Relaxed structures from a DFT study of these cases:
- bis(cyclopentadienyl)ruthenium adsorbed on β-Si3N4(0001) with 6.0 Si-H and 6.0 NH per nm²
- the reaction Si-H* + RuCp2 → Si-Ru(C5H5)* + CpH (RuCp2 = bis(cyclopentadienyl)ruthenium) on β-Si3N4(0001) with 6.0 Si-H and 6.0 NH per nm²
- the reaction N-H* + RuCp2 → N-Ru(C5H5)* + CpH (RuCp2 = bis(cyclopentadienyl)ruthenium) on β-Si3N4(0001) with 6.0 Si-H and 6.0 NH per nm²

They can include metastable forms and reference structures, such as a clean host or a free molecule. Learned potentials proposed many of the starting structures, and made any amorphous part.

A slab (C10H46N60RuSi45), relaxed in r2SCAN+rVV10 with the first 60 atoms held:
162
Lattice="13.1581 0 0 -6.5791 11.3953 0 0 0 27.5" pbc="T T F"
H 10.907 0.976 6
H 6.859 1.361 6
H 1.971 1.461 6
H 4.328 4.775 6
H 0.28 5.159 6
H 8.55 5.26 6
H -2.251 8.573 6
H 6.859 8.958 6
H 1.971 9.058 6
H 4.546 1.866 6.36
H -0.657 2.727 6.36
H 9.268 3.005 6.359
H -2.033 5.664 6.36
H 5.922 6.525 6.36
H 2.69 6.803 6.359
H 4.546 9.463 6.36
H -0.657 10.323 6.36
H -3.89 10.602 6.359
N 8.772 0 7.197
Si 10.487 0.212 7.197
Si 7.731 1.378 7.197
Si 1.52 2.207 7.197
N -0.203 2.392 7.197
N 4.609 2.426 7.197
N 8.752 2.779 7.197
N 2.193 3.798 7.197
Si 3.908 4.011 7.197
Si 1.152 5.177 7.197
Si 8.099 6.006 7.197
N -1.97 6.225 7.197
N 6.376 6.19 7.197
N 2.173 6.577 7.197
N -4.386 7.597 7.197
Si -2.672 7.809 7.197
Si 7.731 8.975 7.197
Si 1.52 9.804 7.197
N -0.203 9.989 7.197
N 4.609 10.023 7.197
N -4.406 10.375 7.197
N 4.386 0 8.649
N 10.985 1.02 8.649
N 1.97 1.372 8.649
N 6.782 1.406 8.649
Si 5.059 1.591 8.649
Si -1.152 2.42 8.649
Si 9.251 3.586 8.649
N -2.193 3.798 8.649
N 4.406 4.818 8.649
N 0.203 5.205 8.649
N 8.549 5.171 8.649
Si -1.52 5.39 8.649
Si 5.427 6.218 8.649
Si 2.672 7.384 8.649
N 4.386 7.597 8.649
N -2.173 8.617 8.649
N 1.97 8.969 8.649
N 6.782 9.003 8.649
Si 5.059 9.188 8.649
Si -1.152 10.017 8.649
Si -3.908 11.183 8.649
N 8.773 0 10.111
Si 10.488 0.203 10.095
Si 7.739 1.384 10.093
Si 1.509 2.213 10.09
N -0.219 2.393 10.107
N 4.617 2.414 10.103
N 8.76 2.791 10.106
N 2.193 3.8 10.11
Si 3.909 4 10.094
Si 1.159 5.185 10.095
Si 8.089 6.011 10.094
N -1.962 6.212 10.104
N 6.361 6.192 10.103
N 2.18 6.591 10.104
N -4.386 7.598 10.111
Si -2.67 7.798 10.094
Si 7.739 8.982 10.094
Si 1.509 9.808 10.094
N -0.218 9.988 10.103
N 4.616 10.011 10.103
N -4.399 10.387 10.103
N 10.959 1.025 11.534
N 1.993 1.393 11.521
N 6.788 1.373 11.529
N 4.384 4.822 11.532
N 0.212 5.184 11.534
N 8.565 5.193 11.534
N -2.195 8.62 11.533
N 1.982 8.988 11.534
N 6.79 8.985 11.533
Si 5.075 1.588 11.566
Si -1.158 2.404 11.577
Si 9.24 3.602 11.57
Si -1.503 5.39 11.571
Si 5.417 6.206 11.567
Si 2.662 7.4 11.568
Si 5.075 9.189 11.568
Si -1.16 10.002 11.568
Si -3.915 11.198 11.566
N -2.192 3.798 11.69
N 4.384 7.599 11.682
N -2.194 11.393 11.684
N 8.677 2.749 12.948
Si 10.472 0.258 13.009
Si 7.695 1.349 13.004
Si 1.573 2.194 12.994
N -0.134 2.343 12.958
N 4.609 2.493 12.951
Si 3.9 4.053 13.006
Si 1.121 5.145 13.009
Si 8.138 6 13.007
N 6.433 6.166 12.95
N -1.977 6.293 12.954
N 2.118 6.54 12.952
Si -2.684 7.853 13.007
Si 7.699 8.948 13.007
Si 1.56 9.795 13.007
N -0.145 9.958 12.954
N 4.602 10.091 12.951
N -4.467 10.345 12.953
N 8.768 0.003 13.159
N 2.196 3.798 13.159
N -4.388 7.602 13.158
H 4.554 1.936 13.794
H -0.577 2.589 13.837
H 9.03 3.101 13.828
H -2.085 5.73 13.789
H 5.976 6.478 13.797
H 2.623 6.776 13.797
H 4.548 9.533 13.794
H -0.603 10.275 13.798
H -3.954 10.575 13.794
H 2.046 1.388 14.138
H 10.95 1.036 14.171
H 6.785 1.369 14.172
H 4.368 4.837 14.171
H 0.209 5.155 14.171
H 8.579 5.202 14.171
H -2.216 8.643 14.169
H 2.008 8.996 14.171
H 6.782 8.964 14.171
H 10.98 3.687 14.423
H 0.082 0.793 15.438
C 10.789 3.797 15.481
H 9.419 2.076 15.933
H 1.543 3.004 15.985
H -1.188 5.625 16.025
C 9.947 2.954 16.275
C -1.856 4.832 16.325
C 0.154 1.29 16.394
C 0.928 2.457 16.685
Ru -1.181 2.89 17.053
C -0.505 0.889 17.595
C 9.947 3.467 17.607
C -2.375 4.623 17.638
H 11.993 0.042 17.701
C 0.746 2.773 18.066
H 9.411 3.048 18.445
H -2.17 5.234 18.503
C -0.139 1.803 18.628
H 1.2 3.598 18.592
H -0.473 1.769 19.654

A slab (C10H46N60RuSi45), relaxed in r2SCAN+rVV10 with the first 60 atoms held:
162
Lattice="13.1581 0 0 -6.5791 11.3953 0 0 0 27.5" pbc="T T F"
H 10.907 0.976 6
H 6.859 1.361 6
H 1.971 1.461 6
H 4.328 4.775 6
H 0.28 5.159 6
H 8.55 5.26 6
H -2.251 8.573 6
H 6.859 8.958 6
H 1.971 9.058 6
H 4.546 1.866 6.36
H -0.657 2.727 6.36
H 9.268 3.005 6.359
H -2.033 5.664 6.36
H 5.922 6.525 6.36
H 2.69 6.803 6.359
H 4.546 9.463 6.36
H -0.657 10.323 6.36
H -3.89 10.602 6.359
N 8.772 0 7.197
Si 10.487 0.212 7.197
Si 7.731 1.378 7.197
Si 1.52 2.207 7.197
N -0.203 2.392 7.197
N 4.609 2.426 7.197
N 8.752 2.779 7.197
N 2.193 3.798 7.197
Si 3.908 4.011 7.197
Si 1.152 5.177 7.197
Si 8.099 6.006 7.197
N -1.97 6.225 7.197
N 6.376 6.19 7.197
N 2.173 6.577 7.197
N -4.386 7.597 7.197
Si -2.672 7.809 7.197
Si 7.731 8.975 7.197
Si 1.52 9.804 7.197
N -0.203 9.989 7.197
N 4.609 10.023 7.197
N -4.406 10.375 7.197
N 4.386 0 8.649
N 10.985 1.02 8.649
N 1.97 1.372 8.649
N 6.782 1.406 8.649
Si 5.059 1.591 8.649
Si -1.152 2.42 8.649
Si 9.251 3.586 8.649
N -2.193 3.798 8.649
N 4.406 4.818 8.649
N 0.203 5.205 8.649
N 8.549 5.171 8.649
Si -1.52 5.39 8.649
Si 5.427 6.218 8.649
Si 2.672 7.384 8.649
N 4.386 7.597 8.649
N -2.173 8.617 8.649
N 1.97 8.969 8.649
N 6.782 9.003 8.649
Si 5.059 9.188 8.649
Si -1.152 10.017 8.649
Si -3.908 11.183 8.649
N 8.772 0.001 10.112
Si 10.489 0.201 10.094
Si 7.739 1.385 10.094
Si 1.509 2.211 10.094
N -0.218 2.392 10.103
N 4.616 2.415 10.103
N 8.76 2.79 10.103
N 2.193 3.798 10.111
Si 3.909 4.001 10.095
Si 1.16 5.183 10.094
Si 8.088 6.012 10.09
N -1.963 6.212 10.103
N 6.36 6.191 10.107
N 2.182 6.589 10.106
N -4.387 7.599 10.11
Si -2.67 7.799 10.094
Si 7.738 8.983 10.095
Si 1.51 9.809 10.094
N -0.218 9.991 10.103
N 4.617 10.01 10.103
N -4.399 10.389 10.104
N 10.963 1.023 11.533
N 1.981 1.391 11.534
N 6.79 1.388 11.533
N 4.38 4.823 11.535
N 0.209 5.172 11.529
N 8.572 5.191 11.522
N -2.195 8.62 11.532
N 1.985 8.991 11.534
N 6.791 8.982 11.534
Si 5.075 1.592 11.568
Si -1.16 2.405 11.568
Si 9.243 3.601 11.565
Si -1.504 5.387 11.566
Si 5.421 6.202 11.577
Si 2.661 7.401 11.57
Si 5.076 9.189 11.57
Si -1.162 10.005 11.567
Si -3.917 11.199 11.568
N 4.384 0.002 11.682
N 10.964 3.797 11.684
N 4.387 7.597 11.69
N 2.099 6.548 12.949
Si 10.473 0.257 13.006
Si 7.699 1.351 13.007
Si 1.561 2.199 13.007
N -0.145 2.361 12.954
N 4.601 2.493 12.951
N 8.693 2.748 12.952
Si 3.894 4.056 13.009
Si 1.116 5.148 13.005
Si 8.151 5.992 12.995
N 6.444 6.143 12.958
N -1.971 6.291 12.951
Si -2.68 7.851 13.006
Si 7.699 8.944 13.009
Si 1.558 9.798 13.007
N -0.147 9.964 12.95
N 4.602 10.092 12.952
N -4.461 10.338 12.952
N 8.77 0.004 13.159
N 2.19 3.802 13.16
N -4.384 7.596 13.16
H 4.548 1.936 13.794
H -0.602 2.682 13.797
H 9.206 2.976 13.793
H -2.025 5.735 13.794
H 6.001 6.392 13.837
H 2.455 6.896 13.829
H 4.485 9.527 13.784
H -0.604 10.278 13.797
H -3.955 10.573 13.796
H 8.621 5.186 14.141
H 10.942 1.047 14.168
H 2.009 1.399 14.171
H 6.782 1.367 14.171
H 4.374 4.833 14.172
H 0.205 5.167 14.172
H -2.212 8.636 14.171
H 1.998 9 14.17
H 6.788 8.954 14.172
H 4.41 7.508 14.419
C 4.206 7.629 15.474
H 6.701 4.632 15.584
H 2.924 5.848 15.947
H 8.102 6.928 15.875
H 5.288 9.526 15.992
C 3.404 6.757 16.277
C 4.658 8.705 16.302
C 6.794 5.212 16.491
C 7.536 6.425 16.645
Ru 5.431 6.817 17.069
C 3.367 7.293 17.6
C 4.14 8.493 17.615
C 6.202 4.895 17.751
H 5.58 4.039 17.962
C 7.401 6.854 18
H 2.846 6.864 18.441
H 7.846 7.738 18.431
H 4.305 9.13 18.469
C 6.578 5.909 18.684
H 6.291 5.954 19.723

A slab (C10H46N60RuSi45), relaxed in r2SCAN+rVV10 with the first 60 atoms held:
162
Lattice="13.1581 0 0 -6.5791 11.3953 0 0 0 27.5" pbc="T T F"
H 10.907 0.976 6
H 6.859 1.361 6
H 1.971 1.461 6
H 4.328 4.775 6
H 0.28 5.159 6
H 8.55 5.26 6
H -2.251 8.573 6
H 6.859 8.958 6
H 1.971 9.058 6
H 4.546 1.866 6.36
H -0.657 2.727 6.36
H 9.268 3.005 6.359
H -2.033 5.664 6.36
H 5.922 6.525 6.36
H 2.69 6.803 6.359
H 4.546 9.463 6.36
H -0.657 10.323 6.36
H -3.89 10.602 6.359
N 8.772 0 7.197
Si 10.487 0.212 7.197
Si 7.731 1.378 7.197
Si 1.52 2.207 7.197
N -0.203 2.392 7.197
N 4.609 2.426 7.197
N 8.752 2.779 7.197
N 2.193 3.798 7.197
Si 3.908 4.011 7.197
Si 1.152 5.177 7.197
Si 8.099 6.006 7.197
N -1.97 6.225 7.197
N 6.376 6.19 7.197
N 2.173 6.577 7.197
N -4.386 7.597 7.197
Si -2.672 7.809 7.197
Si 7.731 8.975 7.197
Si 1.52 9.804 7.197
N -0.203 9.989 7.197
N 4.609 10.023 7.197
N -4.406 10.375 7.197
N 4.386 0 8.649
N 10.985 1.02 8.649
N 1.97 1.372 8.649
N 6.782 1.406 8.649
Si 5.059 1.591 8.649
Si -1.152 2.42 8.649
Si 9.251 3.586 8.649
N -2.193 3.798 8.649
N 4.406 4.818 8.649
N 0.203 5.205 8.649
N 8.549 5.171 8.649
Si -1.52 5.39 8.649
Si 5.427 6.218 8.649
Si 2.672 7.384 8.649
N 4.386 7.597 8.649
N -2.173 8.617 8.649
N 1.97 8.969 8.649
N 6.782 9.003 8.649
Si 5.059 9.188 8.649
Si -1.152 10.017 8.649
Si -3.908 11.183 8.649
N 8.772 0.002 10.11
Si 10.488 0.202 10.094
Si 7.739 1.386 10.094
Si 1.51 2.212 10.094
N -0.218 2.393 10.103
N 4.616 2.412 10.105
N 8.76 2.792 10.104
N 2.193 3.799 10.11
Si 3.909 3.999 10.095
Si 1.159 5.184 10.094
Si 8.088 6.01 10.094
N -1.963 6.213 10.103
N 6.36 6.19 10.104
N 2.18 6.589 10.103
N -4.386 7.596 10.11
Si -2.67 7.8 10.094
Si 7.738 8.981 10.093
Si 1.51 9.81 10.09
N -0.219 9.989 10.107
N 4.617 10.011 10.103
N -4.399 10.387 10.105
N 10.964 1.023 11.532
N 1.987 1.394 11.534
N 6.792 1.384 11.534
N 4.382 4.821 11.534
N 0.212 5.187 11.534
N 8.561 5.189 11.534
N -2.202 8.622 11.532
N 1.996 8.991 11.522
N 6.787 8.971 11.529
Si 5.076 1.591 11.572
Si -1.16 2.408 11.567
Si 9.242 3.602 11.568
Si -1.504 5.391 11.568
Si 5.418 6.203 11.568
Si 2.663 7.4 11.566
Si 5.074 9.185 11.566
Si -1.158 9.999 11.576
Si -3.917 11.199 11.569
N -2.194 3.8 11.683
N 4.385 7.595 11.684
N -2.192 11.394 11.69
N -4.48 10.345 12.947
Si 10.479 0.255 13.005
Si 7.702 1.346 13.006
Si 1.562 2.201 13.007
N -0.144 2.366 12.951
N 4.605 2.494 12.957
N 8.698 2.742 12.952
Si 3.896 4.054 13.008
Si 1.12 5.149 13.008
Si 8.138 5.995 13.006
N 6.432 6.157 12.954
N -1.976 6.295 12.952
N 2.11 6.549 12.954
Si -2.69 7.856 13.007
Si 7.694 8.946 13.003
Si 1.573 9.793 12.995
N -0.134 9.935 12.956
N 4.609 10.09 12.951
N 8.776 0.001 13.156
N 2.192 3.803 13.158
N 8.765 7.598 13.157
H 4.531 1.94 13.802
H -0.6 2.685 13.796
H 9.207 2.973 13.795
H -2.033 5.736 13.794
H 5.974 6.471 13.799
H 2.622 6.778 13.796
H 4.554 9.532 13.793
H -0.583 10.146 13.841
H -4.114 10.69 13.824
H 2.045 8.989 14.142
H 10.948 1.039 14.17
H 2.005 1.402 14.17
H 6.787 1.359 14.166
H 4.364 4.844 14.17
H 0.203 5.163 14.171
H 8.587 5.198 14.171
H -2.221 8.638 14.167
H 6.785 8.967 14.173
H -2.16 11.232 14.475
H -0.005 8.206 15.14
C -2.311 11.29 15.545
H -3.933 9.78 15.92
H 5.739 1.464 16.175
C -0.026 8.484 16.183
H 1.59 10.028 16.343
C -3.262 10.535 16.303
C 4.959 0.767 16.443
C 0.819 9.443 16.823
H -1.662 7.195 17.001
Ru -1.261 10.086 17.024
C -0.902 7.942 17.171
C -3.155 10.942 17.667
C 4.438 0.549 17.753
C 0.467 9.489 18.206
C -0.596 8.56 18.422
H -3.737 10.556 18.489
H 4.756 1.052 18.653
H 0.924 10.116 18.957
H -1.083 8.361 19.364

A slab (C10H46N60RuSi45), relaxed in r2SCAN+rVV10 with the first 60 atoms held:
162
Lattice="13.1581 0 0 -6.5791 11.3953 0 0 0 27.5" pbc="T T F"
H 10.907 0.976 6
H 6.859 1.361 6
H 1.971 1.461 6
H 4.328 4.775 6
H 0.28 5.159 6
H 8.55 5.26 6
H -2.251 8.573 6
H 6.859 8.958 6
H 1.971 9.058 6
H 4.546 1.866 6.36
H -0.657 2.727 6.36
H 9.268 3.005 6.359
H -2.033 5.664 6.36
H 5.922 6.525 6.36
H 2.69 6.803 6.359
H 4.546 9.463 6.36
H -0.657 10.323 6.36
H -3.89 10.602 6.359
N 8.772 0 7.197
Si 10.487 0.212 7.197
Si 7.731 1.378 7.197
Si 1.52 2.207 7.197
N -0.203 2.392 7.197
N 4.609 2.426 7.197
N 8.752 2.779 7.197
N 2.193 3.798 7.197
Si 3.908 4.011 7.197
Si 1.152 5.177 7.197
Si 8.099 6.006 7.197
N -1.97 6.225 7.197
N 6.376 6.19 7.197
N 2.173 6.577 7.197
N -4.386 7.597 7.197
Si -2.672 7.809 7.197
Si 7.731 8.975 7.197
Si 1.52 9.804 7.197
N -0.203 9.989 7.197
N 4.609 10.023 7.197
N -4.406 10.375 7.197
N 4.386 0 8.649
N 10.985 1.02 8.649
N 1.97 1.372 8.649
N 6.782 1.406 8.649
Si 5.059 1.591 8.649
Si -1.152 2.42 8.649
Si 9.251 3.586 8.649
N -2.193 3.798 8.649
N 4.406 4.818 8.649
N 0.203 5.205 8.649
N 8.549 5.171 8.649
Si -1.52 5.39 8.649
Si 5.427 6.218 8.649
Si 2.672 7.384 8.649
N 4.386 7.597 8.649
N -2.173 8.617 8.649
N 1.97 8.969 8.649
N 6.782 9.003 8.649
Si 5.059 9.188 8.649
Si -1.152 10.017 8.649
Si -3.908 11.183 8.649
N 8.772 0.001 10.111
Si 10.489 0.201 10.095
Si 7.739 1.386 10.094
Si 1.509 2.211 10.094
N -0.219 2.391 10.104
N 4.616 2.414 10.103
N 8.76 2.791 10.103
N 2.193 3.798 10.11
Si 3.909 4.001 10.095
Si 1.159 5.182 10.093
Si 8.088 6.012 10.09
N -1.963 6.213 10.103
N 6.36 6.191 10.107
N 2.181 6.589 10.105
N -4.386 7.599 10.11
Si -2.67 7.799 10.094
Si 7.738 8.983 10.094
Si 1.51 9.809 10.094
N -0.218 9.991 10.103
N 4.617 10.01 10.105
N -4.399 10.389 10.104
N 10.963 1.022 11.533
N 1.981 1.391 11.534
N 6.79 1.389 11.534
N 4.379 4.824 11.534
N 0.208 5.171 11.528
N 8.573 5.192 11.522
N -2.194 8.62 11.532
N 1.986 8.992 11.534
N 6.792 8.982 11.534
Si 5.075 1.593 11.568
Si -1.161 2.405 11.568
Si 9.242 3.601 11.566
Si -1.505 5.386 11.566
Si 5.421 6.201 11.576
Si 2.662 7.401 11.569
Si 5.076 9.188 11.572
Si -1.161 10.005 11.567
Si -3.917 11.199 11.568
N 4.385 0.002 11.682
N 10.964 3.796 11.684
N 4.387 7.596 11.69
N 2.097 6.548 12.947
Si 10.474 0.256 13.008
Si 7.699 1.351 13.008
Si 1.56 2.198 13.006
N -0.146 2.36 12.954
N 4.602 2.495 12.952
N 8.69 2.75 12.954
Si 3.892 4.057 13.009
Si 1.115 5.148 13.003
Si 8.152 5.994 12.995
N 6.445 6.141 12.957
N -1.97 6.291 12.95
Si -2.679 7.851 13.005
Si 7.701 8.944 13.008
Si 1.56 9.799 13.006
N -0.146 9.964 12.95
N 4.603 10.091 12.956
N -4.461 10.339 12.952
N 8.771 0.005 13.158
N 2.188 3.801 13.158
N -4.382 7.597 13.158
H 4.546 1.937 13.794
H -0.604 2.677 13.798
H 9.204 2.978 13.795
H -2.026 5.734 13.793
H 5.999 6.376 13.838
H 2.44 6.908 13.827
H 4.509 9.532 13.794
H -0.601 10.28 13.796
H -3.952 10.572 13.795
H 8.625 5.19 14.141
H 10.943 1.046 14.169
H 2.008 1.4 14.171
H 6.782 1.366 14.171
H 4.367 4.835 14.171
H 0.206 5.169 14.172
H -2.21 8.636 14.17
H 2.002 9 14.17
H 6.788 8.954 14.169
H 4.395 7.451 14.432
H 6.629 4.531 15.295
C 4.215 7.545 15.494
H 2.726 5.914 15.908
H 5.526 9.268 16.079
H 8.139 6.588 16.193
C 6.646 4.92 16.303
C 3.318 6.743 16.269
C 4.805 8.516 16.363
C 7.445 6.005 16.78
Ru 5.337 6.51 17.041
H 5.17 3.61 17.357
C 5.874 4.427 17.397
C 3.357 7.219 17.614
C 4.275 8.311 17.673
C 7.168 6.179 18.17
H 2.792 6.82 18.443
C 6.198 5.202 18.552
H 4.525 8.883 18.552
H 7.616 6.915 18.82
H 5.782 5.073 19.539

A slab (C10H46N60RuSi45), relaxed in r2SCAN+rVV10 with the first 60 atoms held:
162
Lattice="13.1581 0 0 -6.5791 11.3953 0 0 0 27.5" pbc="T T F"
H 10.907 0.976 6
H 6.859 1.361 6
H 1.971 1.461 6
H 4.328 4.775 6
H 0.28 5.159 6
H 8.55 5.26 6
H -2.251 8.573 6
H 6.859 8.958 6
H 1.971 9.058 6
H 4.546 1.866 6.36
H -0.657 2.727 6.36
H 9.268 3.005 6.359
H -2.033 5.664 6.36
H 5.922 6.525 6.36
H 2.69 6.803 6.359
H 4.546 9.463 6.36
H -0.657 10.323 6.36
H -3.89 10.602 6.359
N 8.772 0 7.197
Si 10.487 0.212 7.197
Si 7.731 1.378 7.197
Si 1.52 2.207 7.197
N -0.203 2.392 7.197
N 4.609 2.426 7.197
N 8.752 2.779 7.197
N 2.193 3.798 7.197
Si 3.908 4.011 7.197
Si 1.152 5.177 7.197
Si 8.099 6.006 7.197
N -1.97 6.225 7.197
N 6.376 6.19 7.197
N 2.173 6.577 7.197
N -4.386 7.597 7.197
Si -2.672 7.809 7.197
Si 7.731 8.975 7.197
Si 1.52 9.804 7.197
N -0.203 9.989 7.197
N 4.609 10.023 7.197
N -4.406 10.375 7.197
N 4.386 0 8.649
N 10.985 1.02 8.649
N 1.97 1.372 8.649
N 6.782 1.406 8.649
Si 5.059 1.591 8.649
Si -1.152 2.42 8.649
Si 9.251 3.586 8.649
N -2.193 3.798 8.649
N 4.406 4.818 8.649
N 0.203 5.205 8.649
N 8.549 5.171 8.649
Si -1.52 5.39 8.649
Si 5.427 6.218 8.649
Si 2.672 7.384 8.649
N 4.386 7.597 8.649
N -2.173 8.617 8.649
N 1.97 8.969 8.649
N 6.782 9.003 8.649
Si 5.059 9.188 8.649
Si -1.152 10.017 8.649
Si -3.908 11.183 8.649
N 8.771 0.001 10.11
Si 10.488 0.202 10.093
Si 7.738 1.386 10.095
Si 1.511 2.214 10.09
N -0.217 2.393 10.103
N 4.616 2.414 10.104
N 8.76 2.791 10.104
N 2.194 3.801 10.11
Si 3.91 4.001 10.095
Si 1.16 5.185 10.094
Si 8.088 6.009 10.094
N -1.962 6.212 10.104
N 6.361 6.19 10.104
N 2.18 6.591 10.105
N -4.386 7.595 10.11
Si -2.671 7.798 10.093
Si 7.738 8.98 10.093
Si 1.509 9.809 10.094
N -0.219 9.99 10.105
N 4.616 10.011 10.104
N -4.399 10.387 10.107
N 10.962 1.023 11.531
N 1.992 1.397 11.525
N 6.789 1.387 11.534
N 4.384 4.824 11.533
N 0.212 5.184 11.534
N 8.564 5.188 11.533
N -2.201 8.623 11.53
N 1.984 8.99 11.533
N 6.788 8.966 11.527
Si 5.074 1.591 11.569
Si -1.158 2.402 11.569
Si 9.244 3.599 11.569
Si -1.503 5.387 11.568
Si 5.419 6.207 11.569
Si 2.662 7.402 11.569
Si 5.076 9.189 11.569
Si -1.164 10.004 11.57
Si -3.92 11.199 11.573
N 4.383 0.001 11.686
N -2.191 3.795 11.685
N 4.384 7.599 11.688
N -1.975 6.29 12.948
Si 10.47 0.26 13.005
Si 7.697 1.347 13.008
Si 1.575 2.205 12.996
N -0.135 2.35 12.953
N 4.604 2.496 12.953
N 8.696 2.741 12.953
Si 3.899 4.058 13.007
Si 1.12 5.152 13.007
Si 8.144 5.995 13.007
N 6.438 6.161 12.952
N 2.113 6.547 12.954
Si -2.679 7.853 13.003
Si 7.695 8.94 13.003
Si 1.558 9.793 13.008
N -0.147 9.956 12.954
N 4.615 10.099 12.955
N -4.494 10.352 12.954
N 2.195 3.808 13.159
N -4.383 7.599 13.16
N 2.19 11.394 13.155
H 4.549 1.94 13.797
H -0.595 2.649 13.804
H 9.208 2.968 13.795
H -2.009 5.742 13.798
H 5.982 6.481 13.797
H 2.614 6.787 13.8
H 4.549 9.541 13.797
H -0.609 10.236 13.809
H -4.171 10.704 13.847
H 2.051 1.406 14.144
H 10.93 1.059 14.161
H 6.781 1.36 14.171
H 4.369 4.844 14.171
H 0.204 5.161 14.171
H 8.589 5.197 14.172
H -2.192 8.632 14.158
H 6.775 8.942 14.16
H 2.007 8.994 14.171
H 0.127 0.052 14.678
H -2.647 11.014 15.215
C 0.067 0.144 15.752
H -3.676 8.638 15.994
H 0.778 2.237 16.137
C -2.929 10.739 16.222
H 5.883 9.532 16.382
C 0.398 1.302 16.522
C -3.458 9.477 16.637
C 6.198 10.527 16.654
Ru -4.897 11.042 17.135
C 3.79 0.17 17.377
H 4.169 1.181 17.393
C 0.157 1.003 17.898
C 6.256 11.056 17.98
C -3.637 9.524 18.053
C -3.223 10.813 18.51
H 0.315 1.672 18.73
H -4.018 8.724 18.668
H 5.986 10.533 18.884
H -3.238 11.157 19.532

A slab (C10H46N60RuSi45), relaxed in r2SCAN+rVV10 with the first 60 atoms held:
162
Lattice="13.1581 0 0 -6.5791 11.3953 0 0 0 27.5" pbc="T T F"
H 10.907 0.976 6
H 6.859 1.361 6
H 1.971 1.461 6
H 4.328 4.775 6
H 0.28 5.159 6
H 8.55 5.26 6
H -2.251 8.573 6
H 6.859 8.958 6
H 1.971 9.058 6
H 4.546 1.866 6.36
H -0.657 2.727 6.36
H 9.268 3.005 6.359
H -2.033 5.664 6.36
H 5.922 6.525 6.36
H 2.69 6.803 6.359
H 4.546 9.463 6.36
H -0.657 10.323 6.36
H -3.89 10.602 6.359
N 8.772 0 7.197
Si 10.487 0.212 7.197
Si 7.731 1.378 7.197
Si 1.52 2.207 7.197
N -0.203 2.392 7.197
N 4.609 2.426 7.197
N 8.752 2.779 7.197
N 2.193 3.798 7.197
Si 3.908 4.011 7.197
Si 1.152 5.177 7.197
Si 8.099 6.006 7.197
N -1.97 6.225 7.197
N 6.376 6.19 7.197
N 2.173 6.577 7.197
N -4.386 7.597 7.197
Si -2.672 7.809 7.197
Si 7.731 8.975 7.197
Si 1.52 9.804 7.197
N -0.203 9.989 7.197
N 4.609 10.023 7.197
N -4.406 10.375 7.197
N 4.386 0 8.649
N 10.985 1.02 8.649
N 1.97 1.372 8.649
N 6.782 1.406 8.649
Si 5.059 1.591 8.649
Si -1.152 2.42 8.649
Si 9.251 3.586 8.649
N -2.193 3.798 8.649
N 4.406 4.818 8.649
N 0.203 5.205 8.649
N 8.549 5.171 8.649
Si -1.52 5.39 8.649
Si 5.427 6.218 8.649
Si 2.672 7.384 8.649
N 4.386 7.597 8.649
N -2.173 8.617 8.649
N 1.97 8.969 8.649
N 6.782 9.003 8.649
Si 5.059 9.188 8.649
Si -1.152 10.017 8.649
Si -3.908 11.183 8.649
N 8.772 0.002 10.11
Si 10.489 0.202 10.094
Si 7.739 1.386 10.094
Si 1.51 2.212 10.094
N -0.218 2.394 10.103
N 4.616 2.412 10.106
N 8.759 2.792 10.104
N 2.193 3.799 10.11
Si 3.909 3.999 10.095
Si 1.16 5.184 10.094
Si 8.088 6.01 10.094
N -1.964 6.212 10.103
N 6.36 6.189 10.104
N 2.181 6.589 10.103
N -4.387 7.596 10.11
Si -2.671 7.799 10.093
Si 7.738 8.981 10.094
Si 1.51 9.81 10.091
N -0.218 9.99 10.107
N 4.616 10.011 10.103
N -4.399 10.388 10.105
N 10.965 1.024 11.532
N 1.986 1.393 11.533
N 6.791 1.384 11.534
N 4.381 4.821 11.534
N 0.211 5.187 11.533
N 8.56 5.189 11.534
N -2.203 8.622 11.53
N 1.997 8.992 11.523
N 6.787 8.974 11.53
Si 5.076 1.59 11.573
Si -1.16 2.408 11.568
Si 9.242 3.602 11.568
Si -1.503 5.392 11.569
Si 5.417 6.202 11.568
Si 2.663 7.4 11.567
Si 5.074 9.185 11.566
Si -1.159 9.998 11.575
Si -3.916 11.199 11.569
N -2.194 3.801 11.684
N 4.385 7.595 11.685
N -2.192 11.394 11.69
N -4.477 10.344 12.948
Si 10.479 0.255 13.005
Si 7.701 1.347 13.006
Si 1.562 2.2 13.007
N -0.144 2.366 12.951
N 4.605 2.494 12.957
N 8.698 2.742 12.952
Si 3.896 4.053 13.009
Si 1.119 5.149 13.008
Si 8.136 5.994 13.006
N 6.431 6.155 12.954
N -1.975 6.297 12.952
N 2.108 6.55 12.955
Si -2.693 7.857 13.003
Si 7.694 8.946 13.004
Si 1.573 9.794 12.996
N -0.135 9.932 12.955
N 4.608 10.09 12.951
N 8.775 0.002 13.155
N 2.192 3.803 13.158
N 8.763 7.597 13.156
H 4.547 1.944 13.806
H -0.599 2.686 13.796
H 9.208 2.973 13.794
H -2.032 5.738 13.794
H 5.973 6.47 13.799
H 2.62 6.778 13.798
H 4.553 9.533 13.793
H -0.589 10.111 13.845
H -4.072 10.663 13.818
H 2.04 8.993 14.148
H 10.947 1.04 14.17
H 2.007 1.4 14.17
H 6.785 1.362 14.165
H 4.364 4.843 14.17
H 0.202 5.162 14.17
H 8.587 5.197 14.171
H -2.23 8.646 14.16
H 6.785 8.966 14.173
H -2.11 11.223 14.537
H -0.026 8.094 15.001
C -2.236 11.231 15.611
H -3.996 9.869 15.937
C -0.114 8.253 16.065
H 5.967 1.218 16.297
C -3.245 10.53 16.345
C 5.13 0.584 16.543
H 1.596 9.621 16.529
H -1.909 7.026 16.597
C -1.108 7.678 16.912
C 0.746 9.055 16.877
Ru -1.288 9.847 17.008
C -3.081 10.848 17.727
C 4.607 0.345 17.849
C -0.86 8.118 18.249
C 0.286 8.971 18.226
H -3.688 10.476 18.538
H 4.984 0.765 18.768
H -1.437 7.854 19.122
H 0.727 9.463 19.08
